Simulation summary

r2SCAN run on N_O in amorphous In-Ga-Zn-O (In:Ga:Zn = 4:1:1), O site originally coordinated by Ga (1.82 Å) and two In (2.11, 2.17 Å), E_F at the CBM, referenced to ½N2 and ½O2 (remark: a learned potential made the glass; not checked against measurements, and a related check on crystals missed; a single hole may be bound too weakly; one site in one model) finished: formation energy in charge state 0 = 4.68 eV
RPBE//rev-vdW-DF2 run on atomic H coadsorbed with 8.9 preadsorbed O atoms per nm² on Ru(10-15), 1.35 nm² surface supercell (remark: the same calculation in rev-vdW-DF2 missed its lab check on clean surfaces; the search may have missed a lower arrangement of the layer) finished: ΔE_f (vs. H2(g)) = -0.01 eV, adsorption energy penalty vs. the clean surface (positive = weaker binding) = 0.52 eV